At the DFT (PBEsol) level, BaTe3 (space group P-421m) shows an energy of formation of -0.92 eV per atom.

At the PET-MAD-S 1.6 (machine-learned potential) level, rock-salt InSb (space group Fm-3m) shows an energy of formation of -0.05 eV per atom. Experiment gives InSb (F-43m) a formation enthalpy of -30.5 kJ/mol (298.15 K).

At the PET-OMat-S (machine-learned potential) level, SnTa6Ge (space group Pm-3) shows an energy of formation of -0.09 eV per atom.

At the DFT (LDA) level, TaNbCSi (space group R3m) (remark: doubtful: it includes the strain energy of another functional's geometry) shows an energy of formation of -0.44 eV per atom.